Task: estimate the HSE06 result for the Cd_Ag defect (site 2 of 2) in triclinic Ag2Ba2Se3 [P-1, no. 2] (1 out of 8).
Answer: substitution energy 0.83 eV

Task: estimate the PBEsol+D3 result for the C_N defect (next to 4 Ga) in orthorhombic AlGa4N5 [Imm2, no. 44] (1 out of 25) (remark: doubtful: it includes the strain energy of another functional's geometry).
Answer: substitution energy 4.31 eV

Task: estimate the PET-OMat-S (machine-learned potential) result for the Ag_Ta defect (11-fold site) in orthorhombic Si3Ta5 [Fmmm, no. 69] (1 out of 20).
Answer: substitution energy 2.53 eV

Task: estimate the PBEsol result for the As_N defect in rhombohedral C3NTi3V [R3m, no. 160] (1 out of 4).
Answer: substitution energy 5.14 eV